We ran PBE on Li2TiMoO6 (space group P4/mmm) (remark: doubtful) and found that its average DOS within approximately ±0.2 eV of the Fermi level is 0.064 states/eV per atom.
We ran PET-OMat-S (machine-learned potential) on ZrC12 (space group Fm-3m) and found that its frequency of the lowest Γ-point optical mode (negative values denote imaginary frequencies) is -944.6 1/cm.
When BiSb6 (space group C2/m, monoclinic) is calculated with SCAN, the average DOS within approximately ±0.2 eV of the Fermi level is 0.488 states/eV per atom.
We ran PBEsol on AuScZn2 (space group Fm-3m, cubic) and found that its frequency of the lowest Γ-point optical mode (negative values denote imaginary frequencies) is 115.8 1/cm.
We ran PBE on Mn5CoSiAs3 (space group Cmc2_1, orthorhombic) and found that its atomic volume is 13.4 Å^3/atom.
When Al2InGaO6 (space group P-6m2, hexagonal) is calculated with r2SCAN+D4, the theoretical band-gap energy is 2.39 eV.
We ran PBE on BaZrO3 (space group I4/mcm, tetragonal) and found that its lattice constant a is 5.990 Å, its unit-cell parameter c is 8.473 Å, its density is 6.042 g/cm³ and its average nearest-neighbor distance ⟨d_NN⟩ is 2.288 Å. Measurements on BaZrO3 (Pm-3m) find a density of 6.26 g/cm³ (pycnometry).
When NbMoRu6 (space group P4/mmm, tetragonal) is calculated with LAK, the average DOS within approximately ±0.2 eV of the Fermi level is 0.976 states/eV per atom.